Calculated properties

PBEsol on r2SCAN+rVV10 geometries run on a free-standing (001) film of 6 cation layers cut from polar orthorhombic (Pca21) HfO2, polar axis c, 1×2 cell, with 2 × (OH⁻ added on the positive face and H⁺ added on the negative face), doped with 2 Sm for Hf and 1 O vacancy per 52 Å² cell, dopants in the outermost cation layer at the polarization's positive face (remark: not checked against measurements; includes a lasting rearrangement of the host) finished: solution energy (taking up bixbyite Sm2O3 and giving off monoclinic HfO2) = -0.476 eV per Sm